DFT results

monoclinic ordered W0.25Mo0.75S0.5Se1.5 (No. 8), neutral vacancy on the Mo sublattice (site 1 of 3), 24-atom simulation cell, with respect to the elemental phases; PBE+D3(BJ); E_f 5.42 eV
trigonal NbWS3Se (No. 156), neutral vacancy on the S sublattice (site 3 of 3), 24-atom simulation cell, with respect to the elemental phases; PET-OMAD-S (machine-learned potential) (remark: doubtful: it includes the strain energy of another functional's geometry); E_f 3.76 eV